Calculated properties

According to r2SCAN-D4//ωB97X-D3(BJ), the gas-phase dissociative ionization e⁻ + Te(NMe2) → Te + NMe2⁺ + 2 e⁻ (remark: not checked against measurements; a ground state's spin is unsure; the ion is taken intact, though it has a lower isomer) has a thermochemical threshold energy at 0 K of 10.40 eV.
At the ωB97M-V//ωB97X-D3(BJ) level, the gas-phase dissociative ionization e⁻ + WOCl4(PMe3) → WCl4(PMe3)⁺ + O + 2 e⁻ (remark: not checked against measurements) shows a thermochemical threshold energy at 0 K of 12.77 eV.
At the B2GP-PLYP-D3(BJ)//ωB97X-D3(BJ) level, the gas-phase dissociative ionization e⁻ + GaMe2(NCO) → GaMe(NCO) + CH3⁺ + 2 e⁻ (remark: not checked against measurements) shows a thermochemical threshold energy at 0 K of 12.95 eV.
According to B2GP-PLYP-D3(BJ)//ωB97X-D3(BJ), the dissociative attachment process e + BHFCl → F⁻ + BHCl in the gas phase (remark: not checked against measurements) has a thermochemical threshold energy at 0 K of 3.81 eV.
According to PBE0-D3(BJ)//ωB97X-D3(BJ), the gas-phase dissociative ionization e⁻ + AlMe(NiPr2) → Al(NiPr2) + CH3⁺ + 2 e⁻ (remark: not checked against measurements) has a thermochemical threshold energy at 0 K of 11.69 eV.
At the B2GP-PLYP-D3(BJ)//ωB97X-D3(BJ) level, the gas-phase EI fragmentation P2H4 + e⁻ → [PH2PH]⁺ + H + 2e⁻ (parent molecule: diphosphane) (remark: not checked against measurements) shows a thermochemical threshold energy at 0 K of 11.12 eV.
At the ωB97M-V//ωB97X-D3(BJ) level, the gas-phase ion-pair formation e⁻ + 2-C4F8 → CF3CFCF⁺ (rearranged) + CF3⁻ + e⁻ (parent molecule: (E)-octafluoro-2-butene) (remark: not checked against measurements) shows a thermochemical threshold energy at 0 K of 9.97 eV.
At the r2SCAN-D4//ωB97X-D3(BJ) level, the gas-phase DEA reaction AsH(SiH3) + e⁻ → As(SiH3)⁻ + H (remark: not checked against measurements) shows a thermochemical threshold energy at 0 K of 1.32 eV.
At the ωB97M-V//ωB97X-D3(BJ) level, the gas-phase dissociative electron attachment e⁻ + GaMe2(NH2) → GaMe2 + NH2⁻ (remark: not checked against measurements) shows a thermochemical threshold energy at 0 K of 3.31 eV.
At the PBE0-D3(BJ)//ωB97X-D3(BJ) level, the gas-phase reaction e + NSi2H6 → SiH3NSiH2 + H⁺ + 2e (parent molecule: disilylaminyl radical) (remark: not checked against measurements) shows a thermochemical threshold energy at 0 K of 15.42 eV.
According to PBE0-D3(BJ)//ωB97X-D3(BJ), the gas-phase ion-pair formation e⁻ + Ti(OiPr) → Ti⁺ + OiPr⁻ + e⁻ (remark: not checked against measurements; a ground state's spin is unsure) has a thermochemical threshold energy at 0 K of 8.99 eV.
At the ωB97M-V//ωB97X-D3(BJ) level, the gas-phase dissociative ionization e⁻ + ZnHPh → ZnH + Ph⁺ + 2 e⁻ (remark: not checked against measurements) shows a thermochemical threshold energy at 0 K of 11.61 eV.
According to ωB97M-V//ωB97X-D3(BJ), the gas-phase dissociative electron attachment e⁻ + MgCl(NHtBu) → Mg(NHtBu) + Cl⁻ (remark: not checked against measurements) has a thermochemical threshold energy at 0 K of 1.39 eV.
At the ωB97M-V//ωB97X-D3(BJ) level, the gas-phase dissociative electron attachment e⁻ + MgCp(SMe) → MgCp + SMe⁻ (remark: not checked against measurements) shows a thermochemical threshold energy at 0 K of 1.54 eV.
At the PBE0-D3(BJ)//ωB97X-D3(BJ) level, the electron-induced dipolar dissociation of gaseous SiFBrI into Br⁻ and SiFI⁺ (remark: not checked against measurements) shows a thermochemical threshold energy at 0 K of 8.39 eV.
According to CCSD(T)//ωB97X-D3(BJ), the gas-phase EI fragmentation CF3OH + e⁻ → [CF2OH]⁺ + F + 2e⁻ (parent molecule: trifluoromethanol) has a thermochemical threshold energy at 0 K of 13.27 eV.
At the PBE0-D3(BJ)//ωB97X-D3(BJ) level, the gas-phase dissociative ionization e⁻ + SiMeCl → SiCl⁺ + CH3 + 2 e⁻ (remark: not checked against measurements) shows a thermochemical threshold energy at 0 K of 10.49 eV.
According to CCSD(T)//ωB97X-D3(BJ), the gas-phase ion-pair formation e⁻ + GeH2F2 → GeH2F⁺ + F⁻ + e⁻ (remark: not checked against measurements) has a thermochemical threshold energy at 0 K of 10.49 eV.
At the r2SCAN-D4//ωB97X-D3(BJ) level, dissociative electron attachment to gas-phase YCl2(SH) producing YCl2⁻ and SH (remark: not checked against measurements) shows a thermochemical threshold energy at 0 K of 2.81 eV.
At the CCSD(T)//ωB97X-D3(BJ) level, the gas-phase reaction e + V(OH) → V⁺ + OH + 2e (remark: not checked against measurements) shows a thermochemical threshold energy at 0 K of 11.22 eV.
According to CCSD(T)//ωB97X-D3(BJ), the gas-phase dissociative electron attachment e⁻ + BBr2(SH) → BBr(SH)⁻ + Br (remark: not checked against measurements) has a thermochemical threshold energy at 0 K of 2.83 eV.
According to B2GP-PLYP-D3(BJ)//ωB97X-D3(BJ), the gas-phase dissociative ionization e⁻ + Si2H5 → SiH3SiH + H⁺ + 2 e⁻ (remark: not checked against measurements) has a thermochemical threshold energy at 0 K of 16.62 eV.
According to PBE0-D3(BJ)//ωB97X-D3(BJ), the gas-phase dissociative electron attachment e⁻ + AlF3(SMe2) → AlF3⁻ + Me2S (remark: not checked against measurements) has a thermochemical threshold energy at 0 K of 0.28 eV.
At the ωB97M-V//ωB97X-D3(BJ) level, the gas-phase ion-pair formation e⁻ + MoO(OEt) → Mo(OEt)⁺ + O⁻ + e⁻ (remark: not checked against measurements) shows a thermochemical threshold energy at 0 K of 12.16 eV.
According to PBE0-D3(BJ)//ωB97X-D3(BJ), the gas-phase ion-pair formation e⁻ + MoCl6 → MoCl5⁺ + Cl⁻ + e⁻ (remark: not checked against measurements) has a thermochemical threshold energy at 0 K of 6.96 eV.
According to B2GP-PLYP-D3(BJ)//ωB97X-D3(BJ), the gas-phase ion-pair formation e⁻ + CoMe(CO) → CoMe⁻ + CO⁺ + e⁻ (remark: not checked against measurements; a ground state's spin is unsure) has a thermochemical threshold energy at 0 K of 15.56 eV.
At the CCSD(T)//ωB97X-D3(BJ) level, the gas-phase dissociative electron attachment e⁻ + SeH(tBu) → SeH⁻ + tBu (remark: not checked against measurements) shows a thermochemical threshold energy at 0 K of 0.45 eV.
At the B2GP-PLYP-D3(BJ)//ωB97X-D3(BJ) level, the gas-phase ion-pair formation e⁻ + IrCp(CO)(CNMe) → Ir(CO)(CNMe)⁺ + Cp⁻ + e⁻ (CNMe: methyl isocyanide) (remark: not checked against measurements; a ground state's spin is unsure) shows a thermochemical threshold energy at 0 K of 9.80 eV.
At the PBE0-D3(BJ)//ωB97X-D3(BJ) level, the dissociative attachment process e + CCl2Br2 → Cl⁻ + CClBr2 in the gas phase (remark: not checked against measurements) shows a thermochemical threshold energy at 0 K of -0.73 eV.
At the PBE0-D3(BJ)//ωB97X-D3(BJ) level, the gas-phase DEA reaction SO2 + e⁻ → SO⁻ + O (remark: not checked against measurements) shows a thermochemical threshold energy at 0 K of 4.25 eV.
According to PBE0-D3(BJ)//ωB97X-D3(BJ), the gas-phase dissociative ionization e⁻ + SiH2(OMe) → SiH2 + OCH3⁺ (rearranged) + 2 e⁻ (remark: not checked against measurements) has a thermochemical threshold energy at 0 K of 11.08 eV.
According to ωB97M-V//ωB97X-D3(BJ), the gas-phase dissociative electron attachment e⁻ + SiH2Me2 → SiH2Me + CH3⁻ (remark: not checked against measurements) has a thermochemical threshold energy at 0 K of 3.84 eV.